First-principles data

body-centered cubic Tl was studied in DFT (PBEsol), where its lattice constant a equals 3.848 Å, its calculated density equals 11.91 g cm⁻³ and its average nearest-neighbor distance ⟨dNN⟩ equals 3.333 Å. Experimentally, it has a = 3.882 Å (β, bcc (A2), phase stable above 231 C) and a density of 11.54 g/cm³ (β). intermetallic Ru2NiCu2Al5 (space group Cm) was studied in vdW-DF (remark: doubtful: it includes the strain energy of another functional's geometry), where its ΔEf equals -0.34 eV atom⁻¹. Within rev-vdW-DF2, magnesium telluride (MgTe) (space group R-3m) is found to have a c13 of 5.64 GPa, a c33 of 20.69 GPa, a c44 of 5.43 GPa and a Poisson's ratio νH in the Hill approximation of 0.303. Within DFT (PBEsol), beryllium silver tin selenide (BeAg2SnSe4) (space group I-42m) is found to have a cell volume per atom of 23.8 Å³/atom. manganese titanium antimonide (MnTiSb2) (space group P-3m1) (parallel spin configuration) was studied in DFT (LDA), where its magnetic moment equals 0.74 Bohr magnetons per atom. Within DFT (PBEsol), intermetallic Ti6RhCu (space group Pmmm) is found to have a cell volume per atom of 15.3 Å³/atom. Within hybrid DFT (HSE06), Hg2Cd5S4Se3 (space group R3m) is found to have a calculated bandgap of 0.88 eV. Pb2GeI6 (space group R-3m) was studied in DFT (LDA), where its hole effective mass mh* harmonically averaged over directions equals 0.783 m₀. intermetallic FeCuGa2 (space group P4/mmm) (-1.2% strain applied along the [001] axis) was studied in DFT (PBEsol), where its orbital contribution to the magnetic moment of the most magnetic element equals 0.068 μB, its energy relative to the unstrained structure equals 0.082 meV/atom and its uniaxial stress σ (positive in tension) equals -0.259 GPa. sodium silver rhodium chloride (Na2AgRhCl6) (space group Fm-3m) was studied in OFR2, where its cell volume per atom equals 23.5 Å³/atom. AgAuN2O6 (space group P2) was studied in DFT (PBEsol), where its cell volume per atom equals 13.2 Å³/atom. Within DFT (PBEsol), intermetallic AgCu3In (space group P-1) is found to have a cell volume per atom of 14.5 Å³/atom. MoSnS2Se2 (space group C2/m) was studied in rVV10, where its ΔEf equals -0.42 eV atom⁻¹. Within SG4, calcium thallium gallium nitride (Ca2TlGaN2) (space group P4mm) is found to have a ΔEf of -0.54 eV atom⁻¹. Within PBEsol+D3, Mg3Hg3Se5Te (space group P3m1) (remark: doubtful: it includes the strain energy of another functional's geometry) is found to have a ΔEf of -0.65 eV atom⁻¹. Within BEEF-vdW, intermetallic Nb5Pb (space group Cmmm) is found to have a cell volume per atom of 19.1 Å³/atom. Within DFT (r2SCAN), lithium platinum fluoride (Li2PtF6) (space group Fm-3m) is found to have a ΔEf of -2.04 eV atom⁻¹. Within vdW-DF2, C2H7N3O2 (space group P-1) (remark: doubtful: it includes the strain energy of another functional's geometry) is found to have a ΔEf of -0.17 eV atom⁻¹. In3AlN3As (space group Pm) (ε_biax = -1.2% in the (100) plane) was studied in DFT (r2SCAN), where its energy relative to the unstrained structure equals 3.816 meV/atom and its mean biaxial stress (tension positive) equals -2.908 GPa. Rh3P2 (space group P-4m2) was studied in PET-OMat-S (machine-learned potential), where its cell volume per atom equals 14.1 Å³/atom. Within MACE-MPA-0 (machine-learned potential), B4PAsSb2 (space group Amm2) (remark: without LO-TO splitting) is found to have a highest optical phonon frequency at Γ of 508 cm⁻¹. Within PET-OMAD-S+D3(BJ) (machine-learned potential), AsNS2Cl6 (space group Immm) is found to have a lowest zone-center optical phonon frequency (negative if imaginary) of 14.85 cm⁻¹. Within r2SCAN+D3(BJ), C8H18N2O4 (space group C2/m) (at 2 GPa) (remark: doubtful) is found to have an electron effective mass of 1.83 m₀. Within HSE06+D3, ordered Hf0.8Zr0.2S1.2Se0.8 (space group P3m1) (at 1 GPa) is found to have a lattice constant a of 3.654 Å, a cell length c of 29.84 Å, a calculated density of 6.319 g cm⁻³, an average nearest-neighbor distance ⟨dNN⟩ of 2.565 Å, a shortest Zr–X distance (X in the first shell) of 2.539 Å and a largest Zr–ligand distance in the first coordination shell of 2.669 Å.